Computed values

With rev-vdW-DF2, we obtain for Ag(Hg) in stannite-type Cu2HgSiTe4 (1-in-5 replacement) (remark: doubtful: it includes the strain energy of another functional's geometry) a substitution energy of 0.0 eV. Calculations on Sr3Fe2SnO9 (P-3m1, trigonal) with r2SCAN yield a transverse speed of sound in a polycrystal of 4.053 km/s and an elastic Debye temperature of 586.4 K. With PBEsol, we obtain for PdNi5 (P-62m, hexagonal) (remark: without LO-TO splitting) a highest zone-center phonon frequency of 286 cm-1. Calculations on MnCoPt6 (P4/mmm, tetragonal) with r2SCAN (remark: not the ground state) yield a lattice constant a of 3.889 Å and a lattice constant c of 7.792 Å. Calculations on WNiSi (Pnma, orthorhombic) with r2SCAN+rVV10 yield a density of states within about 0.4 eV of the Fermi level of 0.469 states/eV per atom. Calculations on PtPdTe2Se2 (010) (P21/c, monoclinic) (16.3 Å thick film) with rVV10 yield a work function of 5.0 eV. With PBEsol, we obtain for CoPd2 (100) (C2/m, monoclinic) (9.7 Å thick film) a density of states within about 0.2 eV of the Fermi level of 1.010 states/eV per atom, a spin polarisation near the Fermi level of -66.67 % and a largest spin moment on one atom of 2.100 μB. Calculations on scandium orthovanadate (010) (P2/c, monoclinic) (5.2 Å thick film) with r2SCAN yield a mean distance to the nearest neighbour of 1.787 Å, a distance between the film's outermost nuclei of 4.359 Å and a shortest distance between two atoms of 1.673 Å.